Within MACE-MPA-0 (machine-learned potential), HfPd₂Te₃Se₃ (P3m1) (remark: without LO-TO splitting) is found to have a highest phonon wavenumber at q = 0 (without LO–TO splitting) of 189 cm⁻¹. VPd3 (Pm-3m) (+4.5% uniaxial strain along [001], other dimensions held) was studied in WC, where its magnetization M equals 0.3 Bohr magnetons per atom. TaRu₈ (I4/mmm) (uniaxial strain ∥ [001]: +1%) was studied in PET-OMat-S (machine-learned potential), where its cell volume per atom equals 14 A^3/atom. TiRuAl₂ (F4̄3m) ((111) in-plane biaxial strain of +2.25%, no out-of-plane cell relaxation) was studied in HSE, where its effective mass of electrons equals 0.38 m₀. Within PET-OMat-S (machine-learned potential), AgSmSe₂ (R3̄m) is found to have a bulk modulus of 55 GPa. Within r²SCAN, a 2D sheet of ZrSnSSe₃ (-1% in-plane uniaxial strain perpendicular to the shortest lattice vector) (remark: doubtful) is found to have a valence band maximum below the vacuum level of 6.2 eV. BaScLiSSe₂ (Cmcm) was studied in r²SCAN, where its a equals 4.091 angstrom, its lattice parameter b equals 13.76 angstrom, its cell parameter along the c axis equals 10.03 angstrom, its volumetric mass density equals 4.463 g cm⁻³ and its mean nearest-neighbor separation equals 2.578 angstrom. HfTa3Nb2Ru6 (P4mm) was studied in GGA-PBEsol, where its D(E) averaged from about 0.4 eV below to about 0.4 eV above EF equals 0.857 states/eV per atom, its G_Hill equals 81.98 GPa, its Young's modulus (Voigt–Reuss–Hill average) equals 221.4 GPa, its C11 equals 385.1 GPa, its C12 equals 160.3 GPa and its C13 equals 200.8 GPa.